Calculations on P-4m2 InGaP2(100) [zincblende (110)] on F-43m SiGe(110) with DFT-HSE06 (remark: not checked against measurements) yield a valence offset (film less substrate) of -0.63 eV and a conduction offset (film less substrate) of 0.14 eV.

With r2SCAN+rVV10 with HSE06 band edges, we obtain for the cubic strontium fluoride (111)/orthorhombic Ag$_2$BaSnS$_4$ (010) interface a valence offset (film less substrate) of -4.71 eV and a conduction offset (film less substrate) of 3.04 eV.

Calculations on R-3m CuAlO2(01-12) on I41/amd Mg2NF(001) with r2SCAN+rVV10 with HSE06 band edges yield a valence offset (film less substrate) of 0.17 eV and a conduction offset (film less substrate) of 0.00 eV.

Calculations on the orthorhombic barium titanate (010)/cubic thallium chloride (100) interface with r2SCAN+rVV10 with HSE06 band edges yield a valence offset (film less substrate) of -2.01 eV and a conduction offset (film less substrate) of -0.76 eV.

Calculations on F-43m ZnTe(110) on C2/m Al2O3(100) with r2SCAN+rVV10 with HSE06 band edges yield a valence offset (film less substrate) of 2.45 eV and a conduction offset (film less substrate) of -2.15 eV.

With r2SCAN+rVV10 with HSE06 band edges, we obtain for the cubic cesium lead fluoride (110)/hexagonal cadmium sulfide (11-20) interface a valence offset (film less substrate) of 0.31 eV.

Calculations on the cubic gadolinium oxide (110)/trigonal silicon nitride (10-10) interface with r2SCAN+rVV10 with HSE06 band edges (remark: 4f levels left out) yield a valence offset (film less substrate) of -1.76 eV and a conduction offset (film less substrate) of -2.51 eV.

With r2SCAN+rVV10, we obtain for the cubic silicon (111)/cubic germanium (111) interface (remark: not checked against measurements) a valence offset (film less substrate) of -0.85 eV and a conduction offset (film less substrate) of -0.47 eV. Experiment gives the interface of Si with Ge a valence band offset of 0.83 eV (in size, film, Ge pseudomorphically strained on Si, X-ray photoelectron spectroscopy) and a conduction band offset of 0.16 eV (in size, electron affinity difference from n-n heterojunction barriers, thermal activation energy).

With r2SCAN+rVV10 with HSE06 band edges, we obtain for the hafnium oxide (100) (Pca2$_1$)/monoclinic indium niobate (010) interface a valence offset (film less substrate) of 0.05 eV and a conduction offset (film less substrate) of 1.22 eV.

With r2SCAN+rVV10 with dielectric-dependent hybrid r2SCAN band edges, we obtain for the tetragonal magnesium germanium phosphide (101)/tetragonal silver aluminum selenide (101) interface, lattice match 3 (remark: this method missed its lab check) a valence offset (film less substrate) of 0.47 eV and a conduction offset (film less substrate) of -0.04 eV.

With r2SCAN+rVV10 with HSE06 band edges, we obtain for R-3m TlSbTe2(0001) on P41212 SiO2(101) a valence offset (film less substrate) of 4.65 eV.

Calculations on the tetragonal copper aluminum disulfide (110)/cubic strontium selenide (100) interface with r2SCAN+rVV10 with HSE06 band edges yield a valence offset (film less substrate) of 0.20 eV and a conduction offset (film less substrate) of 0.39 eV.

With r2SCAN+rVV10, we obtain for the cubic cadmium selenide (110)/tetragonal InGaAs$_2$ (100) [zincblende (110)] interface, lattice match 3 (remark: this method missed its lab check) a valence offset (film less substrate) of -0.94 eV and a conduction offset (film less substrate) of -0.25 eV.

With r2SCAN+rVV10 with HSE06 band edges, we obtain for the tetragonal Na$_4$OI$_2$ (001)/tetragonal Ba$_2$ZrO$_4$ (001) interface a valence offset (film less substrate) of -0.34 eV and a conduction offset (film less substrate) of -1.22 eV.

With r2SCAN+rVV10 with HSE06 band edges, we obtain for the tetragonal InGaAs$_2$ (112) [zincblende (110)]/tetragonal AlInAs$_2$ (100) [zincblende (110)] interface, lattice match 3 (remark: not checked against measurements) a valence offset (film less substrate) of 0.28 eV and a conduction offset (film less substrate) of -0.56 eV.

With r2SCAN+rVV10 with HSE06 band edges, we obtain for the hexagonal gadolinium indate (10-10)/orthorhombic Ag$_2$GeS$_3$ (010) interface (remark: 4f levels left out) a valence offset (film less substrate) of -1.67 eV and a conduction offset (film less substrate) of 0.25 eV.